When Tl at the Cd position (Tl$_{Cd}$) in BaCdS$_2$ (Pnma, orthorhombic) (1 out of 8) is calculated with HSE06 (remark: doubtful), the cell spin magnetic moment is 0.000 μB and the max. atomic spin moment m$_s$ is 0.000 μB. When a neutral Mo-on-P antisite (Mo$_{P}$) (site 3 of 6) in WMo$_3$P$_6$As$_2$ (Cm, monoclinic) (36 atoms per supercell) is calculated with r²SCAN+SOC, the electronic DOS in a window of about ±0.4 eV centered on the Fermi energy is 0.238 states/eV per atom.